Calculations on Cs<sub>2</sub>TaVN<sub>4</sub> in No. 82 with r2SCAN+rVV10 yield a net moment of 0.00 μB/atom. Calculations on K<sub>2</sub>MnAs<sub>2</sub>O<sub>6</sub> in No. 4 with r2SCAN+U yield a net moment of 0.00 μB/atom.